First-principles data

With r²SCAN+rVV10, we obtain for the ligand transfer O* + Hacnac → O-H* + acnac* (acnac = 4-iminopent-2-en-2-olate), which hands acnac to a top Ti atom (originally bonded to 5 O) on bare rutile-phase TiO₂(110) slab (1.15 nm² slab cell) (remark: sensitive to the slab's thickness) a O-Ti distance at the transition state (a bond that the reaction forms) of 1.98 Å, a H-O distance at the transition state (a bond that the reaction forms) of 1.21 Å, a H-N distance at the transition state (a bond that the reaction breaks) of 1.29 Å and a lower bound on the transition state's imaginary frequency of 1009 cm-1.

Calculations on substitutional Mg in molybdenum (Mo) in Im-3m (108-atom host supercell) with DFT (r2SCAN) yield a Bader charge of Mg of 1.51 e, a shortest Mg-Mo distance of 2.78 Å, a displacement of Mg off the lattice site of 0.00 Å, a coordination number of Mg of 14, a relaxation volume of 0.9 Å³ and an isotropic value of the elastic dipole tensor of 1.6 eV.

Calculations on Pca2₁ ZrO₂ with Ge on 3.12% and Ce on 3.12% of the cation sites (unstressed, one Zr₃₀GeCeO₆₄ special quasi-random structure, single-domain, long axis labelled 1, positive 3 along the polarization relative to the fluorite parent phase) with r²SCAN+rVV10 yield a clamped-ion piezoelectric constant e33 of 0.63 C/m², an internal-strain part of the piezoelectric constant e33 of -2.42 C/m² and a clamped-ion elastic constant C33 of 424 GPa.

Calculations on Si on C's site near the interface of Al2O3 on 4H-SiC(0001) (0.5 Å into the 4H-SiC from interface 2, the C face, (000-1), of 4H-SiC against Al2O3, at a site bonded to 1 O + 3 Si) with HISS (remark: one site in one model; not converged with the cell's size; the same calculation in HSE06 missed its lab check) yield a transition level above valence band of 4H-SiC (+2/+1) of 0.32 eV and a transition level above valence band of 4H-SiC (+1/0) of 0.66 eV.

Calculations on the reaction Rh(EtCp)(chd)* → Rh(chd)* + (EtCp)* on Rh(111) precovered with 7.6 CO per nm² (1.57 nm² cell, chd: 1,3-cyclohexadiene) with harmonic transition-state theory on optB88-vdW//rev-vdW-DF2 (remark: the same calculation in rev-vdW-DF2 missed its lab check on clean surfaces' barriers; a lower path may have been missed; DFT didn't follow the whole path; may be too fast, as any rise to the separated fragments isn't counted) yield a log10 of the forward rate constant in s⁻¹ (200 °C) of 8.1, a log10 of the forward rate constant in s⁻¹ (300 °C) of 8.8 and a log10 of the forward rate constant in s⁻¹ (400 °C) of 9.2.

With LC-ωPBE-D3(BJ)/SMD//B3LYP-D4, we obtain for the aqueous oxidation of the Ge-Se bond of GeH2(OH)-SeGeH3 (a cluster model of GeSe) by H2O2 (3 further explicit waters, etchant at 1 mol/L, multistep oxidation) (remark: this method missed its lab check; B3LYP-D4 and ωB97M-V disagree, so the saddle may be misplaced) a Gibbs energy barrier at 25 °C (largest rise from the reactants or any minimum reached first) of 168.0 kJ/mol and a log10 of the Eyring rate per bond in s⁻¹ (25 °C, 1 mol/L of etchant) of -16.6.

With PBEsol + non-self-consistent spin-orbit coupling on rescaled r²SCAN geometries, we obtain for a free-standing 1.49 nm diameter [100] nanowire of Al3Hf in I4/mmm (D022 structure, 40 atoms per repeat, as Al30Hf10) (remark: partly reconstructed from the ideal cut; functionals differ widely on its moments; run without spin, though it may be magnetic) a density of states at the Fermi level of 0.658 states/(eV atom).

With rev-vdW-DF2, we obtain for CH₃CHOH adsorbate on Ru(0001) predosed with 1.3 dmbd per square nanometre (1.59 nm² cell, dmbd: 2,3-dimethylbutadiene) (remark: this method missed its lab check on clean surfaces) a formation energy (against CH4(g), H2O(g) and H2(g)) of 1.38 eV.

Calculations on an O atom (neighbours Zn at 1.94 Å (which has 4 O), Zn at 2.03 Å (4 O), Zn at 2.03 Å (4 O), Zn at 2.06 Å (3 O); 2.98 Å from the defect) at interstitial H (charge -1; as H on metal; nearest metals Zn at 1.7 Å, Zn at 1.8 Å, Zn at 2.3 Å, Zn at 2.4 Å and Zn at 2.7 Å) in a-Ga-Zn-O (cation ratio Ga:Zn = 1:1) with LAK ΔSCF on r²SCAN geometries (remark: not checked against measurements; a learned potential made the glass; usually not the lowest form at this charge; includes a lasting rearrangement of the glass; without the cell's charged background, about 0.2 eV higher per unit of positive charge) yield a core-level O 1s binding-energy shift (relative to its element's mean in the defect-free film) of -0.53 eV.

Calculations on Ni_Ir at the Σ3 (111)[1-10] STGB in CsCl-type IrAl (most open Ir substitutional site, solute coverage 1/0.62 nm⁻²) with DFT (r2SCAN) (remark: not checked against measurements) yield a segregation energy from a substitutional site in bulk IrAl (negative if bound) of -0.26 eV.

With DD-r²SCAN, we obtain for F on N's site next to S on N's site in wurtzite GaN in P63mc (net spin 0 μB at charge +3 and 1 μB at charge +2, in a metastable form at charge +3) (remark: one charge is never the lowest (negative U); the pair isn't bound at some charges; such values missed their lab check) a vertical photoionization energy (electron release from charge +2) of 2.93 eV and a vertical emission energy if radiative (hole capture at charge +2) of 0.76 eV.

With rev-vdW-DF2//r²SCAN+rVV10, we obtain for the etch step ClF3(g) → ClF2 (near the surface, with no covalent bond to it) + F (on 1 Se), where the ClF2 is held as an anion (ClF3 breaking its Cl-F bond) on monolayer WSe2 (1.51 nm² cell) (remark: not checked against measurements) an adsorption energy before reaction (negative if bound) of -0.51 eV and a reaction energy (from the separated reactants to the product) of -0.73 eV.

With r²SCAN-D4/SMD//B3LYP-D4, we obtain for the breaking of the Zr-O bond in a cluster model of ZrO₂, Zr(OH)F₂-OZr(OH)₃, on reaction with F⁻ in the aqueous phase (extra explicit H2O: 3, etchant: 1 mol/L, path: alternative to lowest found, mechanism: metal binds incoming group first) (remark: this method missed its lab check; the metal has fewer neighbors than in many solids, so may react far more easily than its film; the metal may hold too few waters; ωB97M-V's barriers on metals are below measured ones; forms with a further bridge, which can be much lower, were left out) a Gibbs energy barrier at 25 °C (largest rise from the reactants or any minimum reached first) of 59.7 kJ/mol.

Calculations on an O atom (neighbours Ga at 1.86 Å (which has 3 O), In at 2.06 Å (5 O), In at 2.21 Å (5 O); 2.45 Å from the defect) at an O vacancy holding one H (charge -1; as H on metal; the missing O was bonded to 2 In and 2 Ga; nearest metals Ga at 1.8 Å, In at 2.3 Å, In at 2.6 Å, Ga at 3.4 Å and Ga at 3.5 Å) in a-In-Ga-O (cation ratio In:Ga = 3:1) with DFT (r2SCAN) (remark: such values missed their lab check; a learned potential made the glass; the structure isn't a minimum in HSE06; it may ionize in a larger cell; metals trap two of the electrons, and in HSE06 such forms are almost never as stable as charge +1; includes a lasting rearrangement of the glass) yield a quadrupole coupling C_Q of ¹⁷O of 6.15 MHz and a field-gradient asymmetry η of 0.29.

With LAK on r²SCAN geometries, we obtain for Zn₂SnO₄ (P₄₁₂₂) doped to 3.1×10²¹ cm⁻³ with Sb on the Sn sublattice (25% of sites) (neutral dopants in a periodic supercell, undoped r2SCAN lattice parameters, without SOC) (remark: not checked against measurements) a shift on doping of the lowest level into which the valence band edge splits of -0.295 eV, a spectral weight of the lowest level into which the valence band edge splits of 21 %, a shift on doping of the second-lowest level into which the valence band edge splits of -0.064 eV, a spectral weight of the second-lowest level into which the valence band edge splits of 49 %, a shift on doping of the third-lowest level into which the valence band edge splits of 0.024 eV and a spectral weight of the third-lowest level into which the valence band edge splits of 28 %.

With PBEsol on HSE06 geometries, we obtain for Se substituting for Si in zinc-blende SiGe in F-43m (an ordered alloy, charge +1, spin 1/2, about Td symmetry, nucleus: Si with 4 Ge at 2.38 to 2.40 Å, 2.38 Å from the atom with the most spin, mean of 12 alike) (remark: the isotropic part lacks core polarization) an isotropic ²⁹Si hyperfine coupling a of 3.28 MHz and an axial ²⁹Si hyperfine coupling b (A∥ = a + 2b) of 0.07 MHz.